| Crystal | Symmetry | System | Functional | Remark | Result |
|---|---|---|---|---|---|
| Fe3Co2Pt | No. 65 | - | DFT-r2SCAN | - | density of states within about 0.2 eV of the Fermi energy 0.675 states/eV per atom; spin polarization P close to the Fermi level -59.05 %; maximum local spin moment 3.129 μB |
| rock salt tantalum carbide | No. 225 | - | DFT-PBE | - | density of states within about 0.2 eV of the Fermi energy 0.314 states/eV per atom; ⟨v_F⟩ 9.617 10⁵ m/s |
| PbZrNSb | No. 156 | - | LAK | - | density of states within about 0.2 eV of the Fermi energy 0.402 states/eV per atom; ⟨v_F⟩ 8.557 10⁵ m/s |
| Ti3Co3Ge2Si | No. 174 | - | DFT-r2SCAN | - | density of states within about 0.2 eV of the Fermi energy 0.692 states/eV per atom |
| ordered Ta0.5Nb0.5C | No. 164 | - | DFT-PBE | - | density of states within about 0.2 eV of the Fermi energy 0.461 states/eV per atom; ⟨v_F⟩ 4.186 10⁵ m/s; directionally averaged bare plasma frequency 4.638 eV; ab-plane unscreened plasma frequency 4.255 eV; Drude plasma energy ħω_p along the c axis 5.323 eV; direction-averaged resistivity scaling figure of merit (ρ_0λ) 11.18 10⁻¹⁶ Ω m² |
| AlB2-type VB2 | P6/mmm | -3% biaxial strain in the (0001) plane | DFT-PBEsol | - | density of states within about 0.2 eV of the Fermi energy 0.411 states/eV per atom; ⟨v_F⟩ 4.995 10⁵ m/s; strain-induced change in total energy 34.84 meV atom⁻¹; mean in-plane normal stress in the tension-positive convention -25.17 GPa |
| S | C2/m | - | DFT-PBE | - | density of states within about 0.2 eV of the Fermi energy 0.191 states/eV per atom; ⟨v_F⟩ 6.032 10⁵ m/s |
| beta-brass (CuZn) | Pm-3m | -3.6% biaxial strain in the (110) plane, other dimensions held | DFT-r2SCAN | - | density of states within about 0.2 eV of the Fermi energy 0.224 states/eV per atom; ⟨v_F⟩ 13.71 10⁵ m/s; strain-induced change in total energy 35.95 meV atom⁻¹; mean in-plane normal stress in the tension-positive convention -14.43 GPa |
| In3AlP3As | No. 38 | - | DFT (LDA) | - | density of states within about 0.2 eV of the Fermi energy 0.470 states/eV per atom |
| CuScSn2O6 | No. 25 | - | DFT (LDA) | doubtful | density of states within about 0.2 eV of the Fermi energy 0.115 states/eV per atom |
| TaNbAsP | No. 8 | - | DFT-r2SCAN | - | density of states within about 0.2 eV of the Fermi energy 0.145 states/eV per atom |
| Sc2RuFeO6 | R3 | - | DFT-r2SCAN | doubtful: the cells may be in different spin or electronic states, so their differences needn't come from the stated change | density of states within about 0.2 eV of the Fermi energy 0.411 states/eV per atom; spin polarization P close to the Fermi level 96.71 % |
| Zr3Ti3In2C2 | Pmmm | - | DFT (LDA) | - | density of states within about 0.2 eV of the Fermi energy 0.714 states/eV per atom; total energy with respect to the P-4m2-ordered phase -31.82 meV atom⁻¹ |
| SiGa | No. 119 | - | DFT-r2SCAN | - | density of states within about 0.2 eV of the Fermi energy 0.411 states/eV per atom; ⟨v_F⟩ 11.69 10⁵ m/s |
| TiLi2Al | No. 225 | - | DFT-PBEsol | - | density of states within about 0.2 eV of the Fermi energy 0.575 states/eV per atom; ⟨v_F⟩ 3.366 10⁵ m/s; shear modulus (VRH average) 49.50 GPa; VRH-averaged elastic modulus E 117.3 GPa; C11 96.01 GPa; C12 45.02 GPa |
| Li2CdPb | No. 225 | - | DFT-r2SCAN | - | density of states within about 0.2 eV of the Fermi energy 0.324 states/eV per atom; ⟨v_F⟩ 10.48 10⁵ m/s |
| HfMoS2Te2 | P3m1 | +1.6% biaxial strain in the (0001) plane | rev-vdW-DF2 | - | density of states within about 0.2 eV of the Fermi energy 0.374 states/eV per atom; strain-induced change in total energy 4.260 meV atom⁻¹; mean in-plane normal stress in the tension-positive convention 1.895 GPa |
| ZnZr2 | No. 139 | - | DFT-r2SCAN | - | density of states within about 0.2 eV of the Fermi energy 0.937 states/eV per atom; ⟨v_F⟩ 3.347 10⁵ m/s |
| ZrBi | No. 194 | - | DFT-PBE | - | density of states within about 0.2 eV of the Fermi energy 0.468 states/eV per atom |
| VAlO3 | No. 155 | - | revPBE | - | density of states within about 0.2 eV of the Fermi energy 0.505 states/eV per atom; spin polarization P close to the Fermi level 100 %; maximum local spin moment 1.818 μB |
| ordered Nb1.5Ta1.5Al | No. 155 | in the unit cell of Nb3Mo3Al2 | DFT (LDA) | - | density of states within about 0.2 eV of the Fermi energy 1.285 states/eV per atom |
| CrSe2 | P-3m1 | - | DFT-PBE | - | density of states within about 0.2 eV of the Fermi energy 0.599 states/eV per atom; ⟨v_F⟩ 3.694 10⁵ m/s; spin polarization P close to the Fermi level 65.77 %; maximum local spin moment 2.445 μB |
| MgSn3 | No. 194 | - | PBE+D3 | doubtful: the k-mesh, or the interpolation on it, may be too coarse | density of states within about 0.2 eV of the Fermi energy 0.551 states/eV per atom |
| NiCu2Zn | No. 123 | (001) plane strained biaxially by -0.8% | DFT-PBEsol | - | density of states within about 0.2 eV of the Fermi energy 0.278 states/eV per atom; ⟨v_F⟩ 6.515 10⁵ m/s; strain-induced change in total energy 0.956 meV atom⁻¹; mean in-plane normal stress in the tension-positive convention -1.748 GPa |
| HfZr2MoSi4 | Pmmm | - | DFT-r2SCAN | - | density of states within about 0.2 eV of the Fermi energy 0.495 states/eV per atom |
| Ta2WS6 | Cm | -1% biaxial strain in the (001) plane | PBE+D3(BJ) | - | density of states within about 0.2 eV of the Fermi energy 0.534 states/eV per atom; strain-induced change in total energy 3.292 meV atom⁻¹; mean in-plane normal stress in the tension-positive convention -2.827 GPa |
| LaMnAu2 | No. 123 | (001) plane strained biaxially by +2% | DFT-r2SCAN | - | density of states within about 0.2 eV of the Fermi energy 0.617 states/eV per atom; ⟨v_F⟩ 4.733 10⁵ m/s; spin polarization P close to the Fermi level -27.15 %; maximum local spin moment 4.171 μB |
| D022 titanium trialuminide | No. 139 | - | MS2 | - | density of states within about 0.2 eV of the Fermi energy 0.422 states/eV per atom |
| damiaoite (PtIn2) | - | - | DFT-PBE | - | density of states within about 0.2 eV of the Fermi energy 0.397 states/eV per atom; ⟨v_F⟩ 11.03 10⁵ m/s |
| MoReTe4 | No. 187 | pressure: 2 GPa | rev-vdW-DF2 | - | density of states within about 0.2 eV of the Fermi energy 0.620 states/eV per atom; spin polarization P close to the Fermi level 11.55 % |
| YTaS2 | No. 166 | - | SCAN | - | density of states within about 0.2 eV of the Fermi energy 0.769 states/eV per atom; ⟨v_F⟩ 4.082 10⁵ m/s |
| Ti4VCN4 | No. 160 | - | WC | - | density of states within about 0.2 eV of the Fermi energy 0.464 states/eV per atom |